With HSE06, we obtain for a (11-20) slab of intermetallic RuCoNi2 in P-6m2, no. 187 (thickness t = 5.1 Å) (remark: doubtful: the run may have ended in a false, metastable or unconverged electronic or spin state) an electronic density of states near the Fermi level (within about 0.2 eV) of 0.295 states/eV per atom, a degree of spin polarisation around EF of 11.55 % and a maximum local spin moment of 2.152 Bohr magnetons.
With EAM (force field), we obtain for intermetallic Au6CuAl2 in Fmmm, no. 69 (remark: doubtful: it relaxed to a cell whose proportions differ from the given one's by over 8%) a bulk modulus B0 of 138 GPa.
With PBEsol, we obtain for intermetallic PdCu2Ag6 in Immm, no. 71 a calculated bandgap energy of 0.00 eV.
With PBEsol, we obtain for Si_Ge in calcium platinum germanide (CaPtGe) in P31m, no. 157 (1 in every 9 substituted) an electronic density of states near the Fermi level (within about 0.4 eV) of 0.444 states/eV per atom.